Calculated properties

Task: estimate the r2SCAN result for hexagonal Ti7WC8 in P63/mmc.
Answer: density 6.30 g/cm³, energy above competing phases 9 meV/atom, cohesive energy 7.25 eV/atom and states at Fermi level 0.12 per eV per atom

Task: estimate the r2SCAN result for monoclinic barium monogermanide in P21/c.
Answer: density 5.33 g/cm³, energy above competing phases 61 meV/atom and cohesive energy 3.62 eV/atom

Q: What does r²SCAN+rVV10 give for rhombohedral ordered Hg0.5Cd0.5Te0.5S0.5 in R3m?
A: The density is 6.60 g/cm³, the energy above competing phases is 85 meV/atom, the cohesive energy is 2.30 eV/atom and the states at Fermi level is 0.01 per eV per atom.

Task: estimate the r²SCAN+rVV10 result for trigonal scandium monotelluride in P-3m1.
Answer: density 5.69 g/cm³, energy above competing phases 38 meV/atom, cohesive energy 4.68 eV/atom and states at Fermi level 0.69 per eV per atom
In the lab, ScTe (hexagonal, P63/mmc) shows a density of 5.65 g/cm³ (298 K).

Task: estimate the r²SCANh result for CuMg30AlTi8N32 in P1.
Answer: density 3.25 g/cm³ and energy above competing phases 63 meV/atom

Q: What does r2SCAN give for trigonal Dy4Zn3Al3As9 in P-3m1?
A: The density is 6.03 g/cm³.

Task: estimate the r2SCAN result for rhombohedral CaCoZr2O6 in R-3.
Answer: density 4.98 g/cm³, energy above competing phases 97 meV/atom and cohesive energy 6.59 eV/atom

Q: What does r2SCAN give for monoclinic zirconium pyroarsenate in P21/c?
A: The density is 3.67 g/cm³, the energy above competing phases is -28 meV/atom and the cohesive energy is 5.14 eV/atom.